Simulation summary

OH-functionalized amorphous SiO2 (4.1 groups/nm²), reaction (O)2BCl* + H2O → (O)2B(OH)* + HCl (co-reactant's ligand exchange; following O-H* + BCl3 → O-BCl2* + HCl and then O-H* + O-BCl2* → (O)2BCl* + HCl; the grafted B is bonded to two O of the surface), calculated in a cell of 1.45 square nanometers by r2SCAN+rVV10 (remark: one patch of a glass that a learned potential made) => highest occupied level of the slab (after the step, with any gaseous product gone, relative to vacuum) -8.00 eV, lowest unoccupied level of the slab (after the step, with any gaseous product gone, relative to vacuum) -1.61 eV, change in the cell's outward dipole (after the step, with any gaseous product gone, from the surface before the step) 0.43 e Å